Simulation summary

## TaNbC in C2/m
r²SCAN results
avg. Im ε_inter for λ from 800 to 2500 nm: 37

## NdZn₅ in P6/mmm
r²SCAN results
avg. Im ε_inter for λ from 800 to 2500 nm: 28